DFT results

Task: estimate the HSE06 + transition-state theory with r2SCAN prefactors result for H at an interstitial site in amorphous Ga-Zn oxide (Ga:Zn = 1:1 at. ratio) (simulation cell of 162 atoms, sample ID 7) (remark: a learned potential made the glass; the activation energy is too high, to judge by measurements).
Answer: log10 of the defect's diffusivity in cm²/s (charge +1, at 100 °C) -18.9, log10 of the defect's diffusivity in cm²/s (charge +1, at 200 °C) -15.2, log10 of the defect's diffusivity in cm²/s (charge +1, at 300 °C) -12.8 and log10 of the defect's diffusivity in cm²/s (charge +1, at 400 °C) -11.1

Task: estimate the ωB97M-V/SMD//B3LYP-D4 result for the first transition state in the aqueous cleavage of the Si-O bond of SiF3-OPO(OH)2 (a cluster model of phosphosilicate glass) by water (helped by H3PO4) (3 further explicit waters, etchant at 1 mol/L, associative path; at this point: Si-O forms).
Answer: Si-O Wiberg bond order (bond to the leaving group) 0.71, intrinsic atomic orbital charge on the central Si 2.10 e, intrinsic atomic orbital charge on the leaving O -0.97 e and Si-O Wiberg bond order (forming bond) 0.20

Task: estimate the r²SCAN result for Mn diffusing by the vacancy mechanism in tantalum silicide TaSi2 [P6_222, No. 180] (replacing tantalum, paired with a vacancy on the Ta sublattice, rich limits from elemental solids or vacancy formation energy falling to zero, secondary compounds ignored) (remark: this method missed its lab check; an upper bound; a lower path may be missing; diffusion in real samples may be far faster).
Answer: activation energy of diffusion with equilibrium vacancies (Ta-rich) 9.03 eV and activation energy of diffusion with equilibrium vacancies (Si-rich) 7.65 eV

Task: estimate the transition-state theory on r2SCAN+rVV10 result for Si2Cl6 adsorbed on a full inhibitor layer of (dimethylamino)trimethylsilane (bound by SiMe3(NMe2) + H* → SiC3H9* + C2H7N; 2.8 per nm²) on amorphous SiO2 with 4.1 OH/nm² (in-plane cell area 1.45 nm², pressure of the gas 10 Pa) (remark: not checked against measurements; one patch of a glass that a learned potential made; the slab has a lower form; with estimated vibrations).
Answer: log10 of the equilibrium fractional coverage by the intact molecule, ignoring reactions (400 °C) -10.1

Task: estimate the rev-vdW-DF2 result for the band of the Sn-H stretch of SnH3 bonded to Si (the higher in wavenumber of 2 such; one mode per cell) at the reacting site after the step SnH4(g) → SnH3* + H* (at the two atoms of one dimer (bare Si and bare Si)) on bare Si(001)-2×1 (cell covering 2.4 square nanometres) (remark: not checked against measurements; the product may have lower forms).
Answer: infrared intensity (per cell, field normal to the surface) 63 km/mol

Task: estimate the HSE06 ΔSCF on r2SCAN+rVV10 geometries result for a surface Zr atom (bonded to 6 O, and to N of the adsorbate; 1.1 Å below the adsorbate-free surface's top heavy atom) beside intact adsorbed aniline on clean m-ZrO2(-111) (surface coverage 0.75 nm⁻²) (remark: its lab check passed, but had no case like this; its calibration, in a metal, may not carry over; less sure for a transition metal in a compound).
Answer: core-level Zr 3d5/2 binding energy (from the vacuum level of the adsorbate-free surface, calibrated to one measured line) 186.87 eV

Q: What does PBEsol ΔSCF on r2SCAN+rVV10 geometries give for a Ru atom (in C9H9O3Ru; bonded to 7 C) of the adsorbed product of the step Ru(dmbd)(CO)3 → C9H9O3Ru* + H* (Ru(dmbd)(CO)3 dissociates at a C-H bond of one of the diene's methyls; dmbd = 2,3-dimethylbutadiene) on Ru(0001)-(2×2) with 0.25 ML of O in hcp sites (surface coverage 0.99 nm⁻²) (remark: its lab check passed, but had no case like this; the product may have lower forms; less sure for a transition metal in a compound)?
A: The core-level Ru 3d5/2 binding energy (from the Fermi level, calibrated to one measured line) is 280.78 eV and the core-level Ru 3d5/2 binding-energy shift (relative to the substrate's own line) is 0.79 eV.

Q: What does transition-state theory on HSE06-D3(BJ)//r2SCAN+rVV10 give for tris(acetylacetonato)ruthenium adsorbed on amorphous Ta2O5 with 4.7 OH/nm² (cell footprint 1.27 nm²) (remark: not checked against measurements; crowded by its periodic images; one patch of a glass that a learned potential made; the slab has a lower form)?
A: The Arrhenius activation energy of molecular desorption (250 °C) is 2.01 eV, the log10 of the rate constant of molecular desorption in s⁻¹ (150 °C) is -2.2, the log10 of the rate constant of molecular desorption in s⁻¹ (250 °C) is 2.4, the log10 of the rate constant of molecular desorption in s⁻¹ (350 °C) is 5.4 and the log10 of the rate constant of molecular desorption in s⁻¹ (450 °C) is 7.7.

Task: estimate the r2SCAN + spin-orbit coupling + Boltzmann transport with a constant relaxation time result for intermetallic YPdTl [P-62m, No. 189] (crystal structure from r2SCAN) (remark: the same calculation in r2SCAN missed its lab check on Hall coefficients for a constant mean free path; a component's sign depends on the scattering that is assumed; so anisotropic that a polycrystal's value can lie far from the mean).
Answer: ordinary weak-field Hall coefficient at 295 K (negative if electron-like) (field along a) 1.43 ×10⁻¹⁰ m³/C, ordinary weak-field Hall coefficient at 295 K (negative if electron-like) (field along c) 12.7 ×10⁻¹⁰ m³/C and ordinary weak-field Hall coefficient at 295 K (negative if electron-like) (averaged over directions) 5.19 ×10⁻¹⁰ m³/C

Task: estimate the HSE06-D3(BJ)//r2SCAN+rVV10 result for the etch step HBr(g) → Br (on 1 Hf) + H (on 1 O) (HBr splitting its H-Br bond, starting over Hf and O) on aminated (001) monoclinic HfO2 covered by 3.8 bridging NH2 and 3.8 bridging OH per square nanometre (simulation cell with a 1.06 nm² cross-section parallel to the surface) (remark: not checked against measurements; the surface is metastable, as it has a lower form).
Answer: reaction energy (from the separated reactants to the product) -1.64 eV

Q: What does transition-state theory on ωB97M-V//PBE0-D3(BJ) give for the gas-phase reaction AlCl2(OtBu) → AlCl2(OH) + Me2C=CH2 (remark: not checked against measurements)?
A: The log10 of the high-pressure rate constant in s⁻¹ (200 °C) is -12.1, the log10 of the high-pressure rate constant in s⁻¹ (300 °C) is -7.5 and the log10 of the high-pressure rate constant in s⁻¹ (400 °C) is -4.3.

Task: estimate the LDA result for perovskite SrTiO3 with 1 N and 1 F both substituting for O per 4 formula units (most stable of the arrangements considered, mechanically free, symmetry Pm, pseudocubic a, b, c from shortest to longest) (remark: not checked against measurements; functionals give different space groups; the cell is polar, so this may be a frozen ferroelectric's response; omits the quantum motion that keeps real SrTiO3 non-polar; includes local shifts around the defects).
Answer: ionic polarization from formal charges 5.4 μC/cm²